When monoclinic K₃Ba₂CeO₆ in No. 12 is calculated with r²SCAN, the electron occupation of the 3p subshell per potassium atom is 6.0, the mean energy of the filled potassium 3p states measured from the Fermi level is -12.41 eV, the electron occupation of the 5p subshell per barium atom is 5.9, the mean energy of the filled barium 5p states measured from the Fermi level is -10.42 eV, the electron occupation of the 5d subshell per cerium atom is 1.5 and the mean energy of the filled cerium 5d states measured from the Fermi level is -1.64 eV.

We ran r²SCAN on tetragonal Au₇InAl₂ in No. 139 and found that its electron occupation of the 5d subshell per gold atom is 9.7, its mean energy of the filled gold 5d states measured from the Fermi level is -4.95 eV, its electron occupation of the 5s subshell per indium atom is 1.4, its mean energy of the filled indium 5s states measured from the Fermi level is -5.91 eV, its electron occupation of the 5p subshell per indium atom is 2.3 and its mean energy of the filled indium 5p states measured from the Fermi level is -4.16 eV.

When monoclinic Ba₆RhAs₂Br₃ in No. 12 is calculated with r2SCAN+rVV10, the electron occupation of the 4p subshell per arsenic atom is 5.0, the occupied As 4p band center relative to the valence band maximum is -0.37 eV, the electron occupation of the 4p subshell per bromine atom is 5.8 and the occupied Br 4p band center relative to the valence band maximum is -4.10 eV.

When orthorhombic Zr₆Co₅Ni in No. 71 is calculated with r²SCAN, the electron occupation of the 4d subshell per zirconium atom is 3.2, the mean energy of the filled zirconium 4d states measured from the Fermi level is -2.35 eV, the electron occupation of the 3d subshell per cobalt atom is 7.7, the mean energy of the filled cobalt 3d states measured from the Fermi level is -2.42 eV, the electron occupation of the 3d subshell per nickel atom is 8.8 and the mean energy of the filled nickel 3d states measured from the Fermi level is -2.32 eV.

We ran r2SCAN+rVV10 on C17H14ClNO2 in P-1 and found that its electron occupation of the 2p subshell per carbon atom is 2.8, its occupied C 2p band center relative to the valence band maximum is -4.98 eV, its electron occupation of the 1s subshell per hydrogen atom is 0.7, its occupied H 1s band center relative to the valence band maximum is -5.73 eV, its electron occupation of the 2p subshell per oxygen atom is 4.2 and its occupied O 2p band center relative to the valence band maximum is -5.20 eV.

We ran r²SCAN on tetragonal Sr₂AuGa₃Ge₄ in No. 115 and found that its electron occupation of the 5d subshell per gold atom is 9.7, its mean energy of the filled gold 5d states measured from the Fermi level is -4.99 eV, its electron occupation of the 4s subshell per gallium atom is 1.2, its mean energy of the filled gallium 4s states measured from the Fermi level is -6.86 eV, its electron occupation of the 4p subshell per gallium atom is 2.2 and its mean energy of the filled gallium 4p states measured from the Fermi level is -4.31 eV.

We ran r2SCAN+rVV10 on tetragonal La₅AlTe₄ in No. 87 and found that its electron occupation of the 5d subshell per lanthanum atom is 2.1, its mean energy of the filled lanthanum 5d states measured from the Fermi level is -2.59 eV, its electron occupation of the 4f subshell per lanthanum atom is 0.2, its mean energy of the filled lanthanum 4f states measured from the Fermi level is -2.03 eV, its electron occupation of the 3p subshell per aluminum atom is 2.3 and its mean energy of the filled aluminum 3p states measured from the Fermi level is -0.84 eV.

When tetragonal CaZrNi₂ in No. 123 is calculated with r²SCAN, the electron occupation of the 4d subshell per zirconium atom is 3.3, the mean energy of the filled zirconium 4d states measured from the Fermi level is -2.49 eV, the electron occupation of the 3d subshell per nickel atom is 8.9 and the mean energy of the filled nickel 3d states measured from the Fermi level is -1.86 eV.

When ScZrRuCu in P4mm is calculated with r²SCAN, the electron occupation of the 3d subshell per copper atom is 9.7 and the mean energy of the filled copper 3d states measured from the Fermi level is -3.38 eV.

When monoclinic KGdGeSe₄ in No. 4 is calculated with r2SCAN+rVV10, the electron occupation of the 3p subshell per potassium atom is 6.0, the occupied K 3p band center relative to the valence band maximum is -13.33 eV, the electron occupation of the 5d subshell per gadolinium atom is 1.7, the electron occupation of the 4f subshell per gadolinium atom is 7.1, the occupied Gd 4f band center relative to the valence band maximum is -4.70 eV and the electron occupation of the 4s subshell per germanium atom is 1.2.

When RuIrZnSn in F-43m is calculated with r²SCAN, the electron occupation of the 4d subshell per ruthenium atom is 7.8, the mean energy of the filled ruthenium 4d states measured from the Fermi level is -1.97 eV, the electron occupation of the 5d subshell per iridium atom is 8.3, the mean energy of the filled iridium 5d states measured from the Fermi level is -2.76 eV, the electron occupation of the 3d subshell per zinc atom is 10 and the mean energy of the filled zinc 3d states measured from the Fermi level is -7.20 eV.

We ran r²SCAN on orthorhombic MnIn₂IO₈ in No. 65 and found that its electron occupation of the 5p subshell per iodine atom is 1.4, its occupied I 5p band center relative to the valence band maximum is -7.37 eV, its electron occupation of the 2p subshell per oxygen atom is 4.9 and its occupied O 2p band center relative to the valence band maximum is -3.29 eV.

We ran r2SCAN+U+rVV10 on monoclinic HgV₂Cl₄ in No. 12 and found that its electron occupation of the 5d subshell per mercury atom is 10, its occupied Hg 5d band center relative to the valence band maximum is -4.63 eV, its electron occupation of the 3d subshell per vanadium atom is 3.7, its occupied V 3d band center relative to the valence band maximum is -1.43 eV, its electron occupation of the 3p subshell per chlorine atom is 5.5 and its occupied Cl 3p band center relative to the valence band maximum is -4.45 eV.

We ran r2SCAN+U+rVV10 on KZnMnBr5 in C2/c and found that its electron occupation of the 4p subshell per bromine atom is 5.6 and its occupied Br 4p band center relative to the valence band maximum is -1.72 eV.

When trigonal K₃AgCd₂F₉ in No. 164 is calculated with r²SCAN, the electron occupation of the 2p subshell per fluorine atom is 5.8 and the mean energy of the filled fluorine 2p states measured from the Fermi level is -3.57 eV.

When La2Ni2Cu3 in C2/m is calculated with r²SCAN, the electron occupation of the 5d subshell per lanthanum atom is 2.3, the mean energy of the filled lanthanum 5d states measured from the Fermi level is -2.34 eV, the electron occupation of the 4f subshell per lanthanum atom is 0.2, the mean energy of the filled lanthanum 4f states measured from the Fermi level is -1.90 eV, the electron occupation of the 3d subshell per nickel atom is 8.9 and the mean energy of the filled nickel 3d states measured from the Fermi level is -1.81 eV.

When cubic Rb₂PbMgF₆ in No. 225 is calculated with r²SCAN, the electron occupation of the 2p subshell per fluorine atom is 5.8 and the occupied F 2p band center relative to the valence band maximum is -2.52 eV.

We ran r²SCAN on EuTiO3 in Pm-3m and found that its electron occupation of the 2p subshell per oxygen atom is 4.9 and its mean energy of the filled oxygen 2p states measured from the Fermi level is -5.00 eV.

We ran r²SCAN on Ca5InGa2 in I4/mcm and found that its electron occupation of the 5s subshell per indium atom is 1.6, its mean energy of the filled indium 5s states measured from the Fermi level is -5.21 eV, its electron occupation of the 5p subshell per indium atom is 3.7, its mean energy of the filled indium 5p states measured from the Fermi level is -0.95 eV, its electron occupation of the 4s subshell per gallium atom is 1.5 and its mean energy of the filled gallium 4s states measured from the Fermi level is -5.93 eV.

When monoclinic AgIn₂Ga₅ in No. 11 is calculated with r²SCAN, the electron occupation of the 4d subshell per silver atom is 9.7, the mean energy of the filled silver 4d states measured from the Fermi level is -5.20 eV, the electron occupation of the 5s subshell per indium atom is 1.3, the mean energy of the filled indium 5s states measured from the Fermi level is -4.22 eV, the electron occupation of the 5p subshell per indium atom is 1.5 and the mean energy of the filled indium 5p states measured from the Fermi level is -3.81 eV.

When tetragonal Ca₂LaInN in No. 123 is calculated with r2SCAN+rVV10, the electron occupation of the 5d subshell per lanthanum atom is 2.0, the mean energy of the filled lanthanum 5d states measured from the Fermi level is -1.58 eV, the electron occupation of the 4f subshell per lanthanum atom is 0.2, the mean energy of the filled lanthanum 4f states measured from the Fermi level is -1.30 eV, the electron occupation of the 5s subshell per indium atom is 1.4 and the mean energy of the filled indium 5s states measured from the Fermi level is -4.96 eV.

When orthorhombic Y₃Sn₅Bi₂ in No. 65 is calculated with r2SCAN+rVV10, the electron occupation of the 6s subshell per bismuth atom is 1.7, the mean energy of the filled bismuth 6s states measured from the Fermi level is -11.18 eV, the electron occupation of the 6p subshell per bismuth atom is 3.2 and the mean energy of the filled bismuth 6p states measured from the Fermi level is -3.28 eV.

When monoclinic Ca₂GaSi₂ in No. 12 is calculated with r²SCAN, the electron occupation of the 4s subshell per gallium atom is 1.2, the mean energy of the filled gallium 4s states measured from the Fermi level is -7.48 eV, the electron occupation of the 4p subshell per gallium atom is 2.8, the mean energy of the filled gallium 4p states measured from the Fermi level is -3.18 eV, the electron occupation of the 3p subshell per silicon atom is 3.4 and the mean energy of the filled silicon 3p states measured from the Fermi level is -2.96 eV.

We ran r²SCAN on Cr3FeRh4 in I4/mmm and found that its electron occupation of the 3d subshell per chromium atom is 4.9, its mean energy of the filled chromium 3d states measured from the Fermi level is -2.02 eV, its electron occupation of the 3d subshell per iron atom is 6.5, its mean energy of the filled iron 3d states measured from the Fermi level is -3.51 eV, its electron occupation of the 4d subshell per rhodium atom is 8.3 and its mean energy of the filled rhodium 4d states measured from the Fermi level is -2.84 eV.